formula & case & theory & remark & result \\
\hline
borophosphosilicate glass with three B and two P to 14 Si (modelled as Si28B6P4O75) & one NO molecule, at one cell's lowest site, centred 2.89 Å from the nearest atom of the undisturbed glass, closest contact N to O 2.78 Å & r2SCAN+rVV10 & not checked against measurements; the glass is a bond-switching model; the search can miss sites where the gas takes an electron or reacts & solution energy E_sol (gas-phase reference, negative = bound) -0.36 eV; solution-energy zero-point correction ΔE_ZPE 0.03 eV \\
low-k organosilicate glass (SiCOH) with a 2:3 CH3:Si ratio (Si27C18O45H54 supercell) & reaction Si-O + CH3OH → Si-OCH3 + H-O of one molecule with one Si-O bond, at one 1.62 Å bond picked as typical, with the attacked Si bonded to 4 O, and the leaving O to 2 Si at an angle of 139° to the bond, in the product & r2SCAN+rVV10 & the glass is a bond-switching model & Bader charge on the attacked Si atom 3.26 e; Bader charge on the leaving O atom -1.50 e; partial charge (Bader) on the molecule's O -1.40 e; Bader charge of the transferred hydrogen 0.67 e \\
dissociative electron attachment to gas-phase RuOI yielding O⁻ and RuI & - & ωB97M-V//ωB97X-D3(BJ) & not checked against measurements; unsure, as CCSD(T) disagrees; a ground state's spin is unsure & thermochemical threshold at 0 K 2.92 eV \\
the gas-phase dissociative ionization e⁻ + Mg(SMe)2 → Mg(SMe)⁺ + SMe + 2 e⁻ & - & ωB97M-V//ωB97X-D3(BJ) & not checked against measurements & thermochemical threshold at 0 K 10.21 eV \\
antipolar orthorhombic (Pbca) HfO2 with Si on 12.5% of the cation sites, with the dopants filling adjacent cation planes in turn, normal to the polar phase's a axis & stress-free, Hf28Si4O64 cell & r2SCAN & not checked against measurements & shortest cell edge in the pseudocubic setting 4.991 Å; intermediate pseudocubic lattice parameter 5.063 Å; long-axis lattice parameter of the pseudocubic cell 5.131 Å \\
formation of surface-bound Al(acac) and one I adatom from Al(acac)I adsorbed on the Al/Ir-terminated (110) facet of IrAl & acac: acetylacetonate & rev-vdW-DF2 & this method puts whole depositions too far uphill & surface reaction energy ΔE, each adsorbate in its own cell -0.29 eV \\
amorphous oxide with a metal composition of In:Ga:Zn = 1:3:2 & O atom (bonded to 1 In and 2 Ga; 3.95 Å from the defect) at an O vacancy holding two H (charge 0; as two H on metals; the missing O was bonded to 2 In and 1 Ga; nearest metals In at 1.8 Å, Ga at 1.8 Å, In at 2.3 Å, Ga at 3.1 Å and Ga at 3.2 Å) & r2SCAN & such values missed their lab check; a learned potential made the glass & ¹⁷O quadrupole coupling constant (C_Q) 5.22 MHz; quadrupole asymmetry parameter η 0.66 \\
the aqueous reaction HF + Zr(OH)3(NHZrF3) → ZrF4 + Zr(OH)3(NH2) & undissociated molecules at 1 mol/L in pure water, no explicit solvent & r2SCAN-D4/SMD//B3LYP-D4 & checked against only a few measurements; the continuum hydrates HF too weakly & Gibbs free energy of reaction at 25 °C -111.2 kJ/mol \\